{"formula": "CHCHCHCCCHO adsorbed on Ir(211)", "xc": "r2SCAN+rVV10//rev-vdW-DF2", "remark": "the same calculation in rev-vdW-DF2 missed its lab check", "E_form (ref. CH4(g), H2O(g), H2(g)) [eV]": 6.26}
{"formula": "electron-induced loss of a singly charged oxygen cation from gas-phase TeO(OH)2 leaving neutral Te(OH)2 and 2 free electrons", "xc": "ωB97M-V//ωB97X-D3(BJ)", "remark": "not checked against measurements", "thermodynamic energy threshold E_thr at 0 K [eV]": 17.82}
{"formula": "gas-phase reaction WCp2H2 + NH3 → WCpH2(NH2) + CpH", "xc": "transition-state theory on PBE0-D3(BJ)", "remark": "not checked against measurements; the saddle lies below the separated products; the barrier from the reactants' complex may be much higher", "log10 of the pseudo-first-order rate constant in s⁻¹ at 100 Pa of co-reactant and 200 °C": -17.1, "log10 of the pseudo-first-order rate constant in s⁻¹ at 100 Pa of co-reactant and 300 °C": -13.7, "log10 of the pseudo-first-order rate constant in s⁻¹ at 100 Pa of co-reactant and 400 °C": -11.2}
{"formula": "Er in place of Hf at the 180° domain wall on (010) in polar orthorhombic (Pca21) Hf0.5Zr0.5O2", "case": "with the tetragonal pattern reversed and the polar layers in register, which is locally Pbca, cations ordered in planes that alternate along c, charge -1, defect at (0, 0, 0) of the non-polar parent's cell, one defect per 53 Å² of wall, wall moving with oxygen crossing the cation plane", "xc": "HSE06 on r2SCAN+rVV10 geometries", "remark": "not checked against measurements", "domain-wall propagation barrier in the absence of the defect, at equal wall area [eV]": 0.849}
{"formula": "a-SiO2 slab with 4.1 surface OH per nm²", "case": "reaction [C2H3O2]* + HfCp2Cl2 → Cl* + [C2H3O2]Hf(C5H5)2Cl (HfCp2Cl2 = dichlorobis(cyclopentadienyl)hafnium) at a full inhibitor layer of acetic acid (bound by AcOH + OH* → C2H3O2* + H2O; 3.4 per nm²), slab cell with a surface area of 1.45 nm²", "xc": "HSE06-D3(BJ)//r2SCAN+rVV10", "remark": "not checked against measurements; a spectator ligand has slipped on or left its metal; one patch of a glass that a learned potential made; the slab has a lower form", "ΔE, separated reactants → adsorbed products [eV]": 0.18}
{"formula": "a regular In-O bond near the interface of amorphous Al2O3 on amorphous In3GaZn2O8", "case": "3.3 Å into the amorphous In3GaZn2O8 from interface 2, total charge 0, reaction: among the atoms of In-O + HF, a step that breaks Zn-O and O-H and forms Zn-O, Zn-O and O-H", "xc": "RPBE + transition-state theory with a kT/h prefactor", "remark": "one path at one site in one model; a more direct path may be much lower; not checked against measurements", "log10 kf (kf in s⁻¹, ZPE-corrected) at 125 °C": 0.3, "log10 kf (kf in s⁻¹, ZPE-corrected) at 400 °C": 5.7, "log10 kr (s⁻¹, ZPE-corrected, T = 125 °C)": -1.9, "log10 kr (s⁻¹, ZPE-corrected, T = 400 °C)": 4.4}
{"formula": "dissociation of adsorbed SiI3CH2CHCH2 into SiI2CH2CHCH2* and I* on Si-terminated NiSi2(111)", "xc": "optB88-vdW//rev-vdW-DF2", "remark": "not checked against measurements", "energy change of the surface reaction, each species adsorbed on its own [eV]": -1.19}
{"formula": "hydrogenated amorphous silicon carbonitride (a-SiCN:H, 39 at.% H, Si36N22C28H54 cell)", "case": "reaction Si-H + HBr → Si-Br + H2 of one molecule with one Si-H bond, at one 1.5 Å Si–H bond selected for a low transition-state energy, attacked Si coordinated by 1 H, 1 N and 2 C, leaving H by 1 Si", "xc": "rev-vdW-DF2 on r2SCAN+rVV10 geometries", "remark": "the same calculation in r2SCAN+rVV10 missed its lab check on reaction energies; the glass is a bond-switching model", "energy of reaction (referenced to the free gas and pristine glass, with the byproduct desorbed to the gas phase, negative when favorable) [eV]": -1.06}
{"formula": "Co4SnSb12", "sg": "Im-3", "case": "r2SCAN structure", "xc": "r2SCAN+SOC + Boltzmann transport with a constant relaxation time", "remark": "the same calculation in r2SCAN missed its lab check on Hall coefficients for a constant mean free path", "weak-field ordinary Hall coefficient at 295 K [×10⁻¹⁰ m³/C]": -3.21}
{"formula": "monoclinic HfO2", "sg": "P21/c", "case": "C on O's site, on the O site with 4 Hf neighbours at a mean 2.20 Å, net spin 1 μB at charge +1 and 0 μB at charge 0, in a metastable form at charge +1", "xc": "r²SCAN", "remark": "one charge is never the lowest (negative U); the spin is unsure; such values missed their lab check", "ΔE_rel at q = +1, initial geometry q = 0 [eV]": 1.14, "Huang–Rhys factor in charge state +1, starting from the geometry of charge state 0": 32, "effective phonon energy ħΩ in charge state +1, along the +1/0 configuration coordinate [meV]": 30, "ΔE_rel at q = 0, initial geometry q = +1 [eV]": 1.14, "Huang–Rhys factor in charge state 0, starting from the geometry of charge state +1": 33, "effective phonon energy ħΩ in charge state 0, along the +1/0 configuration coordinate [meV]": 29}
{"formula": "Mo(HF)(NH)F5/β-Mo2N(001) (mixed Mo/N termination)", "xc": "optB88-vdW//rev-vdW-DF2", "remark": "the same calculation in rev-vdW-DF2 missed its lab check; a bond is so stretched that an adsorbate may be little more than its pieces; some starts fell apart, so it may be short-lived", "ΔE_form (ref. Mo(s), HF(g), NH3(g), H2(g)) [eV]": -5.86}
{"formula": "the gas-phase dissociation RuCpEt⁻ → RuEt⁻ + Cp", "xc": "ωB97M-V//ωB97X-D3(BJ)", "remark": "not checked against measurements; spin-contaminated", "dissociation energy (T = 0 K) [eV]": 3.96}
{"formula": "vacant O site in a stack of non-crystalline ZrO2 between TiN(001) contacts with 5.2×10¹⁴ more O atoms per cm²", "case": "within the amorphous ZrO2 layer, d = 4.1 Å from the electrode's outermost plane, interface 1, 3 Zr neighbours, 8.6×10¹³ cm^-2", "xc": "HSE", "remark": "one site in one model; only metastable here; includes a wider rearrangement of the stack; not checked against measurements", "E_form (EF = electrode Fermi level, μ referenced to molecular O2) [eV]": 4.77, "ΔE_scav for this O taking an inner N site of the electrode, with the N displaced towards or into the interface, negative if favorable [eV]": 4.60, "energy change on transferring O from this site to a pre-existing N vacancy in the gate metal (negative if favorable) [eV]": 0.44, "segregation energy of this site's O to the nearer interface (negative = segregation favored) [eV]": 3.65}
{"formula": "the gas-phase ion-pair formation e⁻ + HfF3(OH) → HfF2(OH)⁺ + F⁻ + e⁻", "xc": "PBE0-D3(BJ)//ωB97X-D3(BJ)", "remark": "not checked against measurements", "thermodynamic energy threshold E_thr at 0 K [eV]": 11.00}
{"formula": "an isolated pair of neutral F and I atoms", "case": "lowest electronic state found, head-on collision, by centre-of-mass energy", "xc": "scalar-relativistic MP2", "remark": "not checked against measurements", "r_min at 1 eV [Å]": 1.505, "r_min at 3 eV [Å]": 1.448, "r_min at 10 eV [Å]": 1.327, "r_min at 30 eV [Å]": 1.162, "r_min at 100 eV [Å]": 0.945, "r_min at 300 eV [Å]": 0.717}
{"formula": "PtSi(011) surface reaction SiCl3OC(CH3)(CHC(CH3)(O)) → SiCl2OC(CH3)(CHC(CH3)(O)) + Cl (all species adsorbed, Si termination, axes b < a < c)", "xc": "RPBE//rev-vdW-DF2", "remark": "not checked against measurements; a lower, chelated state may have been missed", "energy change of the surface reaction, each species adsorbed on its own [eV]": -1.13}
{"formula": "HI on clean NiSi(010) (Pnma setting, b the shortest axis)", "case": "coverage 0.89 per nm², reacted: split into I (on Si) and H (on Si), 1 I-H bond opened", "xc": "rev-vdW-DF2", "remark": "not checked against measurements; the thin slab distorts; other products may be lower", "reactive adsorption energy relative to the gas-phase molecule (negative = exothermic) [eV]": -2.45}
{"formula": "tetragonal pentamolybdenum trisilicide (Mo5Si3)", "sg": "#140", "case": "0.2 at% Mo above stoichiometry", "xc": "RPBE + transition-state theory with r2SCAN vibrations", "remark": "the same calculation in r2SCAN missed its lab check on diffusion in compounds; a lower path may exist", "local Arrhenius slope −kB ∂ln D/∂(1/T) at 300 °C for net-transport, non-tracer D of Si along c [eV]": 1.54, "log10 D_Si (cm²/s) at 100 °C, ∥ c, net transport, not tracer": -24.5, "log10 D_Si (cm²/s) at 300 °C, ∥ c, net transport, not tracer": -17.3, "log10 D_Si (cm²/s) at 400 °C, ∥ c, net transport, not tracer": -15.3}
{"formula": "TiN(001)/a-SiO2/TiN(001) stack with 1.7 excess O nm⁻² and an interstitial N", "case": "2.0 Å from the outermost electrode layer at interface 1, areal density 8.6×10¹³ cm⁻²", "xc": "GGA-PBEsol", "remark": "one site in one model; another form of the defect shifts it differently; only its sign was checked against measurements", "Δφbn (positive if EWF rises) [eV]": 0.22}
{"formula": "diamond cubic elemental silicon", "case": "cadmium substitutional, charge -1, spin 1/2, about Cs symmetry, nucleus: Si with 4 Si at 2.35 to 2.36 Å, 6.07 Å from the atom with the most spin, mean of 2 alike", "xc": "HSE", "remark": "sensitive to the k-mesh", "integrated spin magnetization in the atom's Voronoi volume [electrons]": 0.025, "integrated s spin density inside the atomic PAW sphere [electrons]": 0.001, "PAW-sphere p spin population of the atom [electrons]": 0.009, "d-orbital spin population in the atom's PAW sphere [electrons]": 0.001}
{"formula": "•Si≡Si_2Ge defect in the near-interface region of nitrided SiO2 on Si-lattice-matched strained Si0.75Ge0.25(110)", "case": "at a depth of 0.7 Å in the Si0.75Ge0.25 from interface 1", "xc": "TASK", "remark": "one site in one model; the same calculation in HSE06 failed its lab check on Si and SiC", "effective correlation energy U_eff at charge state 0 [eV]": 0.86}
{"formula": "alpha-aluminum(III) oxide", "case": "interstitial carbon atom, charge +3, spin 1/2, about C1 symmetry, nucleus: O with 1 C at 1.37 Å and 3 Al at 1.95 to 2.24 Å, 1.37 Å from the atom with the most spin", "xc": "HSE", "remark": "a lower, rearranged state exists", "isotropic hyperfine parameter a for ¹⁷O [MHz]": -26.1, "A_dip(¹⁷O) (A∥ = A_iso + 2A_dip) [MHz]": -14.5, "quadrupolar coupling constant χ of oxygen-17 [MHz]": -7.84, "asymmetry parameter of the electric-field-gradient (EFG) tensor": 0.48, "integrated spin magnetization in the atom's Voronoi volume [electrons]": 0.073, "integrated s spin density inside the atomic PAW sphere [electrons]": 0.003}
{"formula": "product complex of the gas-phase protolysis Ni(CH2CHCH2)Cp + CH3OH → Ni(CH3O)Cp + CH3CHCH2", "case": "singlet state", "xc": "r2SCAN-D4//ωB97X-D3(BJ)", "remark": "not checked against measurements", "relative enthalpy at 298 K (vs. separated reactants) [kJ mol⁻¹]": -14.5}
{"formula": "amorphous InGaO_x (In/Ga = 1/5)", "case": "O atom (neighbours Ga at 1.86 Å (which has 5 O), In at 2.14 Å (5 O); H at 0.994 Å; 0.99 Å from the defect) at interstitial H (charge 0; as a hydroxyl; nearest metals Ga at 2.1 Å, Ga at 2.4 Å, In at 2.7 Å, Ga at 2.7 Å and Ga at 3.3 Å)", "xc": "HSE06 on r2SCAN geometries", "remark": "a learned potential made the glass; this form is never the stable one in HSE06", "local s spin magnetization inside the PAW sphere [electrons]": 0.009, "atomic p spin population (PAW sphere) [electrons]": 0.059}
{"formula": "the gas-phase dissociative electron attachment e⁻ + WF3(NH2) → WF2(NH2)⁻ + F", "xc": "PBE0-D3(BJ)//ωB97X-D3(BJ)", "remark": "not checked against measurements", "thermodynamic energy threshold E_thr at 0 K [eV]": 4.30}
{"formula": "Σ17 (410)[001] symmetric tilt grain boundary in rutile SnO2", "xc": "GGA-PBEsol", "remark": "not checked against measurements; a lower structure may exist; may depend on the cell's size", "grain boundary energy per unit area [J/m^2]": 1.423}
{"formula": "AlH2Cl adsorbed on Ru(0001)", "xc": "detailed balance with unit sticking on optB88-vdW//rev-vdW-DF2", "remark": "the same calculation in rev-vdW-DF2 missed its lab check on binding energies", "lg(k_des/s⁻¹) at T = 200 °C": -19.3, "lg(k_des/s⁻¹) at T = 300 °C": -13.1, "lg(k_des/s⁻¹) at T = 400 °C": -8.8}
{"formula": "amorphous InGaZnO4", "case": "O atom (bonded to 2 Ga and 1 Zn; 2.82 Å from the defect) at interstitial H (charge -1; as a hydroxyl; nearest metals Zn at 2.4 Å, Ga at 2.5 Å, Ga at 2.7 Å, Zn at 2.9 Å and Zn at 2.9 Å)", "xc": "r²SCAN", "remark": "such values missed their lab check; a learned potential made the glass; it may ionize in a larger cell; metals trap two of the electrons, and in HSE06 such forms are almost never as stable as charge +1", "NQCC C_Q for ¹⁷O [MHz]": 4.14, "EFG tensor asymmetry": 0.71}
{"formula": "gaseous GeBr2I2", "case": "name: dibromodiiodogermane", "xc": "CCSD(T)//ωB97X-D3(BJ)", "remark": "not checked against measurements", "adiabatic ionization energy [eV]": 9.41, "electron affinity (adiabatic) [eV]": 2.44}
{"formula": "anatase polymorph of TiO2 with substitution of 1 Ti by Sc and 1 O by Cl in every 8 formula units", "case": "space group P1, fully optimized lattice, most stable atomic arrangement found", "xc": "GGA-PBEsol", "remark": "not checked against measurements; functionals give different space groups", "calculated energy gap [eV]": 2.19}
{"formula": "uncovered TiN(100) surface", "case": "reaction MoF6 → MoF5* + F* (dissociative adsorption), lateral cell area of 1.16 nm²", "xc": "transition-state theory on r2SCAN+rVV10", "remark": "this method missed its lab check on barriers; a higher saddle may lie on the way; a structure isn't fully relaxed; its electronic state is in doubt; the path was followed in a higher electronic state", "log10[k(100 °C)/s⁻¹], starting from the adsorbed state": 2.3, "log10[k(200 °C)/s⁻¹], starting from the adsorbed state": 4.4, "log10[k(300 °C)/s⁻¹], starting from the adsorbed state": 5.7, "log10[k(400 °C)/s⁻¹], starting from the adsorbed state": 6.6}
{"formula": "wurtzite AlN with Zn on 16.7% of the cation sites and Si on 16.7% of the cation sites", "case": "stress-free, one quasi-random Al32Zn8Si8N48 cell", "xc": "DFT-LDA", "remark": "the same calculation in r2SCAN+rVV10 missed its lab check", "kt^2 [%]": 4.9}